Simulation summary

F-terminated m-HfO₂(-111) (18.3 F nm⁻²), surface F atom (bonded to Hf; 0.5 Å below the adsorbate-free surface's top heavy atom) beside intact adsorbed HCOOH, coverage 0.76 per nm²; PBEsol ΔSCF on r2SCAN+rVV10 geometries (remark: its lab check passed, but had no case like this; the surface is metastable, as it has a lower form; a bond of the surface opens); F 1s BE (vs. E_vac of the adsorbate-free surface, one-point calibration to experiment) 691.06 eV
α-Al₂O₃ (0001) (hydroxylated, bridging OH: 15.3 nm⁻²), F atom (in F5Mo; bonded to Mo) of the adsorbed product of the step O-H* + MoF6 → O-MoF5* + HF, coverage 0.73 per nm²; PBEsol ΔSCF on r2SCAN+rVV10 geometries (remark: its lab check passed, but had no case like this; the product may have lower forms; less sure, as electrons probably drifted into a level that the hole pulls down; a charge-transfer final state, so the main line may lie higher); F 1s BE (vs. E_vac of the adsorbate-free surface, one-point calibration to experiment) 688.65 eV
SiO₂(101) (α-cristobalite, single SiOH: 4.9 nm⁻²), F atom (bonded to Nb; accepting an H bond from O; one of 4 alike) of intact adsorbed NbF5, coverage 0.61 per nm²; PBEsol ΔSCF on r2SCAN+rVV10 geometries (remark: its lab check passed, but had no case like this); F 1s BE (vs. E_vac of the adsorbate-free surface, one-point calibration to experiment) 691.43 eV
Si(100)-(2×1) slab with one OH at the same end of every dimer in a row and one H at the opposite end, F atom (bonded to Si of the surface; accepting an H bond from O) of reacted NF3 (split into N (on Si) and 3 × F (on Si)), coverage 0.85 per nm²; HSE06 ΔSCF on r2SCAN+rVV10 geometries (remark: other products may be lower); F 1s BE (vs. E_vac of the adsorbate-free surface, one-point calibration to experiment) 689.31 eV